DFT results

Q: What does HSE12s+SOC give for LaNi2Al5 (No. 71)?
A: The density of states within about 0.2 eV of the Fermi level is 0.280 states/eV per atom.

Q: What does r2SCAN+D4+SOC give for MgBrAt (No. 12)?
A: The volume is 33 Å³ per atom.

Task: estimate the r2SCAN result for neutral palladium on the aluminum site (PdAl) in Y3PdNiCuAl3 (No. 143) (27-atom cell, from the pure elements).
Answer: defect formation energy -0.1 eV

Q: What does LDA+U give for a (010)-oriented surface of TiSiO4 (titanium orthosilicate) (No. 65) (12.6 Å film)?
A: The electron affinity is 6.4 eV.

Q: What does r2SCAN give for a neutral Pb-on-Se antisite (site 3 of 3) in Pb5SSe3Te (Cm) (30-atom cell, from the pure elements)?
A: The defect formation energy is 3.1 eV.

Q: What does MS0 give for a neutral N interstitial in In3GaAl3N7 (Cm) (42-atom cell)?
A: The computed widest gap near the Fermi level is 0.594 eV and the computed gap between filled and empty levels is 0.594 eV.

Q: What does PBEsol give for Co5NiAg2 (No. 8)?
A: The lattice constant a is 9.085 Å, the lattice constant b is 2.579 Å and the lattice constant c is 8.771 Å.

Task: estimate the LDA (VWN) result for V10Ge7 (No. 162).
Answer: density of states within about 0.4 eV of the Fermi level 0.827 states/eV per atom